First-principles data

formula & symmetry & system & method & remark & result \\
\hline
In1 O1 Pr3 & Pm$\bar{3}$m, #221 & - & r2SCAN+rVV10, for the best-conducting or the mean polarisation & above a zero of ε1 at 0.86 eV that is too damped to count & lowest plasmon energy ħω_p (highest-conductivity or averaged polarization) 8.09 eV \\
Ag1 Al3 Y2 & R$\bar{3}$m, #166 & - & r2SCAN, for the best-conducting or the mean polarisation & above a zero of ε1 at 3.19 eV that is too damped to count & lowest plasmon energy ħω_p (highest-conductivity or averaged polarization) 13.77 eV \\
Ba3 O9 Ru2 & R$\bar{3}$m, #166 & wavelength: 633, thickness: 10 & r2SCAN, for the best-conducting or the mean polarisation & above a zero of ε1 at 0.64 eV that is too damped to count & lowest plasmon energy ħω_p (highest-conductivity or averaged polarization) 7.12 eV \\
orthorhombic CaFeO$_{3}$ & - & - & r2SCAN, for the best-conducting or the mean polarisation & above a zero of ε1 at 1.05 eV that is too damped to count & lowest plasmon energy ħω_p (highest-conductivity or averaged polarization) 10.66 eV \\
Pd3 Se2 & R32, #155 & - & r2SCAN+rVV10, for the best-conducting or the mean polarisation & above a zero of ε1 at 0.48 eV that is too damped to count & lowest plasmon energy ħω_p (highest-conductivity or averaged polarization) 17.05 eV \\
ScMgIn & P-62m & - & r2SCAN+rVV10, for the best-conducting or the mean polarisation & above a zero of ε1 at 0.25 eV that is too damped to count & lowest plasmon energy ħω_p (highest-conductivity or averaged polarization) 12.46 eV \\
As1 Hf9 Re4 & P6$_{3}$/mmc, #194 & - & r2SCAN, for the best-conducting or the mean polarisation & above a zero of ε1 at 0.46 eV that is too damped to count & lowest plasmon energy ħω_p (highest-conductivity or averaged polarization) 19.98 eV \\
C3 Hf1 Nb2 & P$\bar{3}$m1, #164 & - & r2SCAN, for the best-conducting or the mean polarisation & above a zero of ε1 at 2.00 eV that is too damped to count & lowest plasmon energy ħω_p (highest-conductivity or averaged polarization) 22.53 eV \\
Ge1 Sc4 Se3 & I4/mmm, #139 & - & r2SCAN, for the best-conducting or the mean polarisation & above a zero of ε1 at 1.33 eV that is too damped to count & lowest plasmon energy ħω_p (highest-conductivity or averaged polarization) 18.03 eV \\
Al2 Au1 Sc1 & Cmcm, #63 & - & r2SCAN, for the best-conducting or the mean polarisation & above a zero of ε1 at 0.68 eV that is too damped to count & lowest plasmon energy ħω_p (highest-conductivity or averaged polarization) 14.43 eV \\
In1 Pu1 & P4/mmm, #123 & - & r2SCAN, for the best-conducting or the mean polarisation & above a zero of ε1 at 0.33 eV that is too damped to count & lowest plasmon energy ħω_p (highest-conductivity or averaged polarization) 12.36 eV \\
Fe5 Sn1 & Cmmm, #65 & - & r2SCAN+rVV10, for the best-conducting or the mean polarisation & above a zero of ε1 at 5.70 eV that is too damped to count & lowest plasmon energy ħω_p (highest-conductivity or averaged polarization) 16.12 eV \\
Co1 Ga1 Mn2 & Imm2, #44 & - & r2SCAN, for the best-conducting or the mean polarisation & above a zero of ε1 at 0.97 eV that is too damped to count & lowest plasmon energy ħω_p (highest-conductivity or averaged polarization) 15.28 eV \\
Ga1 In1 Pt2 & Pmmn, #59 & wavelength: 1200, thickness: 10 & r2SCAN, for the best-conducting or the mean polarisation & above a zero of ε1 at 9.46 eV that is too damped to count & lowest plasmon energy ħω_p (highest-conductivity or averaged polarization) 13.17 eV \\
Co2 Hf1 Si2 & I4/mmm, #139 & - & r2SCAN, for the best-conducting or the mean polarisation & above a zero of ε1 at 1.97 eV that is too damped to count & lowest plasmon energy ħω_p (highest-conductivity or averaged polarization) 19.80 eV \\
Cu1 Ge2 Hf1 & P4/nmm, #129 & - & r2SCAN, for the best-conducting or the mean polarisation & above a zero of ε1 at 1.81 eV that is too damped to count & lowest plasmon energy ħω_p (highest-conductivity or averaged polarization) 18.10 eV \\
N4 Sc3 Zr1 & Cmmm, #65 & wavelength: 633, thickness: 10 & r2SCAN, for the best-conducting or the mean polarisation & - & lowest plasmon energy ħω_p (highest-conductivity or averaged polarization) 1.81 eV; photon energy at which the imaginary part of the interband dielectric function reaches 1 (highest-conductivity polarization or polarization average) 0.68 eV \\
Ga4 Zr5 & P6$_{3}$/mcm, #193 & - & r2SCAN, for the best-conducting or the mean polarisation & above a zero of ε1 at 2.29 eV that is too damped to count & lowest plasmon energy ħω_p (highest-conductivity or averaged polarization) 16.55 eV \\
In1 Nd2 Ni2 & P4/mbm, #127 & - & r2SCAN+rVV10, for the best-conducting or the mean polarisation & above a zero of ε1 at 1.23 eV that is too damped to count & lowest plasmon energy ħω_p (highest-conductivity or averaged polarization) 13.03 eV \\
Sc4 Si1 Te3 & P2/c, #13 & - & r2SCAN+rVV10, for the best-conducting or the mean polarisation & above a zero of ε1 at 1.15 eV that is too damped to count & lowest plasmon energy ħω_p (highest-conductivity or averaged polarization) 16.83 eV \\
B6 Ta2 Tm1 & P6/mmm, #191 & - & r2SCAN, for the best-conducting or the mean polarisation & above a zero of ε1 at 2.09 eV that is too damped to count & lowest plasmon energy ħω_p (highest-conductivity or averaged polarization) 22.20 eV \\
Cu2 Ge2 Tm1 & I4/mmm, #139 & - & r2SCAN, for the best-conducting or the mean polarisation & above a zero of ε1 at 0.82 eV that is too damped to count & lowest plasmon energy ħω_p (highest-conductivity or averaged polarization) 16.57 eV \\
In1 Th3 & Pm$\bar{3}$m, #221 & - & r2SCAN, for the best-conducting or the mean polarisation & - & lowest plasmon energy ħω_p (highest-conductivity or averaged polarization) 12.11 eV \\
Cs1 Pd2 Sb1 & P6$_{3}$/mmc, #194 & - & r2SCAN+rVV10, for the best-conducting or the mean polarisation & above a zero of ε1 at 3.17 eV that is too damped to count & lowest plasmon energy ħω_p (highest-conductivity or averaged polarization) 12.77 eV \\